CCSD(T)//ωB97X-D3(BJ) gives the InHBr + H⁺ + 2e⁻ channel in the electron ionization of gas-phase InH₂Br (remark: not checked against measurements) a thermochemical threshold energy at 0 K of 16.51 eV.
ωB97M-V//ωB97X-D3(BJ) gives the gas-phase dissociative ionization e⁻ + Hthd → (CH3)2CC(OH)CHC(O)C(CH3)3 + CH3⁺ + 2 e⁻ (parent molecule: 2,2,6,6-tetramethyl-3,5-heptanedione (enol)) a thermochemical threshold energy at 0 K of 12.90 eV.
r2SCAN-D4//ωB97X-D3(BJ) predicts that the gas-phase ion-pair formation e⁻ + SiH3(OPh) → SiH3⁺ + OPh⁻ + e⁻ (remark: not checked against measurements) has a thermochemical threshold energy at 0 K of 9.81 eV.
ωB97M-V//ωB97X-D3(BJ) predicts that the gas-phase dissociative ionization e⁻ + Ru(EtCp)Me(CO)2 → Ru(EtCp)(CO)2⁺ (rearranged) + CH3 + 2 e⁻ (remark: not checked against measurements) has a thermochemical threshold energy at 0 K of 8.88 eV.
B2GP-PLYP-D3(BJ)//ωB97X-D3(BJ) gives the gas-phase dissociative ionization e⁻ + AlMe2(OtBu) → AlMe2⁺ + OtBu + 2 e⁻ (remark: not checked against measurements) a thermochemical threshold energy at 0 K of 11.23 eV.
CCSD(T)//ωB97X-D3(BJ) gives the gas-phase dissociative ionization e⁻ + SiMe2(OEt) → SiMe2 + OEt⁺ (rearranged) + 2 e⁻ (remark: not checked against measurements) a thermochemical threshold energy at 0 K of 10.09 eV.
B2GP-PLYP-D3(BJ)//ωB97X-D3(BJ) gives the gas-phase ion-pair formation e⁻ + Ir(thd)(CO) → Ir(thd)⁻ + CO⁺ + e⁻ (thd: 2,2,6,6-tetramethyl-3,5-heptanedionato) (remark: not checked against measurements; a ground state's spin is unsure; spin-contaminated) a thermochemical threshold energy at 0 K of 16.71 eV.
B2GP-PLYP-D3(BJ)//ωB97X-D3(BJ) predicts that the gas-phase dissociative ionization e⁻ + GeMe3(CF3) → GeMe2(CF3) + CH3⁺ + 2 e⁻ (remark: not checked against measurements) has a thermochemical threshold energy at 0 K of 13.23 eV.
PBE0-D3(BJ)//ωB97X-D3(BJ) predicts that the GeBr₂I + I⁺ + 2e⁻ channel in the electron ionization of gas-phase GeBr₂I₂ (remark: not checked against measurements) has a thermochemical threshold energy at 0 K of 12.72 eV.
B2GP-PLYP-D3(BJ)//ωB97X-D3(BJ) gives the gas-phase reaction e + ZnCl₂(AsH₃) → AsH₃⁺ + ZnCl₂ + 2e (remark: not checked against measurements) a thermochemical threshold energy at 0 K of 10.00 eV.
ωB97M-V//ωB97X-D3(BJ) predicts that CuF⁺ formation from gas-phase CuFCl (e⁻ + CuFCl → CuF⁺ + Cl + 2e⁻) (remark: not checked against measurements) has a thermochemical threshold energy at 0 K of 13.25 eV.
PBE0-D3(BJ)//ωB97X-D3(BJ) predicts that the gas-phase dissociative ionization e⁻ + NiF(dmamp) → NiF + dmamp⁺ (rearranged) + 2 e⁻ (dmamp: 1-dimethylamino-2-methyl-2-propoxo) (remark: not checked against measurements) has a thermochemical threshold energy at 0 K of 9.39 eV.